Simulation summary

We ran LAK on dhcp lanthanum metal (relaxed using the r2SCAN functional) (remark: the structure isn't fully relaxed; the lattice has imaginary phonons at 295 K in one or more functionals) and found that its average Fermi velocity is 4.09 ×10⁵ m/s.
We ran PBEsol on HfNi₄P₂ (#136) (relaxed using the r2SCAN functional) and found that its average Fermi velocity is 2.70 ×10⁵ m/s.
When hexagonal cuprous phosphide (relaxed using the r2SCAN functional) is calculated with HSE06, the average Fermi velocity is 6.93 ×10⁵ m/s.
We ran LAK on CsCl-type YTl (Pm-3m) (r2SCAN structure) and found that its average Fermi velocity is 7.22 ×10⁵ m/s.
When tetragonal tin monophosphide (relaxed using the r2SCAN functional) is calculated with PBEsol, the average Fermi velocity is 13.5 ×10⁵ m/s.
When Zr₅GaSn₃ (#193) (relaxed using the r2SCAN functional) is calculated with HSE06, the average Fermi velocity is 4.08 ×10⁵ m/s.
When LuNi2Ge2 (I4/mmm) (r2SCAN structure) is calculated with PBEsol, the average Fermi velocity is 5.28 ×10⁵ m/s.
We ran r2SCAN on Sb (elemental antimony) (#221) (relaxed using the r2SCAN functional) (remark: without dispersion, so weakly bound layers or chains may lie too far apart; the lattice has imaginary phonons at 295 K in one or more functionals) and found that its average Fermi velocity is 16.9 ×10⁵ m/s.
We ran LAK on Zr₂Cd (#139) (relaxed using the r2SCAN functional) and found that its average Fermi velocity is 4.70 ×10⁵ m/s.
When LiPt₃B (#189) (relaxed using the r2SCAN functional) is calculated with LAK, the average Fermi velocity is 7.39 ×10⁵ m/s.
When NiAsSe (P213) (r2SCAN structure) is calculated with PBEsol, the average Fermi velocity is 4.21 ×10⁵ m/s.
We ran PBEsol on LaAlGe (lanthanum aluminum germanide) (#109) (relaxed using the r2SCAN functional) and found that its average Fermi velocity is 4.20 ×10⁵ m/s.